Calculated properties

When wolframite-type scandium tantalate (+1.5% equibiaxial strain in (010)) is calculated with SevenNet-0 (machine-learned potential), the average volume per atom is 12.2 A^3/atom. We ran PET-OMAD-S+D3(BJ) (machine-learned potential) on rhombohedral Rb2MgC2O6 (space group R-3m) and found that its average volume per atom is 12.6 A^3/atom. When monoclinic CsKPb2O3 (space group C2) is calculated with DFT (PBEsol), the average volume per atom is 24.1 A^3/atom. We ran GFN1-xTB (tight binding) on rhombohedral Ge3C (space group R3m) (-0.75% uniaxial deformation along [11-20]) and found that its average volume per atom is 18.6 A^3/atom. When SnGeSi6 (space group Amm2) is calculated with DFT (PBEsol), the average volume per atom is 21.9 A^3/atom. We ran MACE-MPA-0 (machine-learned potential) on SrNi2Si2N (space group I4/mmm) (+2% uniaxial strain along [100]) and found that its average volume per atom is 15.1 A^3/atom. When cubic PdAlSn (space group F-43m) is calculated with r2SCAN meta-GGA, the average volume per atom is 19.5 A^3/atom. When SrPtCuZn (space group R3m) (+1.6% uniaxial strain along [1-100]) is calculated with DFT (PBEsol), the average volume per atom is 21.1 A^3/atom.